monoclinic Ga4Te2SeS (Cm), free-standing 2D crystal, 1-layer slab
functional: PBE+D3(BJ)
theoretical band gap: 1.6 eV

CaCdAsBr (P-6m2), (11-20) surface, 4.8 Å film
functional: PBEsol
ionization energy: 4.8 eV